β-Si3N4, N on the Si site (N_Si), N↑ − N↓ equivalent to 1 μB at q = 0 and 0 μB at q = -1, higher-lying local minimum at q = 0; r2SCAN; ΔQ (0/-1) 0.93 amu^½ Å; maximum atomic displacement between charge states 0 and -1 0.09 Å
baddeleyite-type HfO2, vacancy-La pair (V_O–La_Hf), O site, CN = 3 (Hf), d_avg = 2.08 Å, M = 1 μB (q = 0), 0 μB (q = -1); DD-r2SCAN; ΔQ (0/-1) 2.83 amu^½ Å; maximum atomic displacement between charge states 0 and -1 0.16 Å